DFT results

a-In-Zn-O (cation ratio In:Zn = 1:5), O atom (bonded to 2 In and 2 Zn; 3.27 Å from the defect) at an O vacancy holding one H (charge +1; as H on metal; the missing O was bonded to 3 In; nearest metals In at 2.1 Å, In at 2.2 Å, In at 2.9 Å, In at 3.5 Å and Zn at 3.6 Å) by LAK on r2SCAN geometries (remark: such values missed their lab check; a learned potential made the glass) => electric quadrupole coupling constant C_Q of the O-17 nucleus 1.91 MHz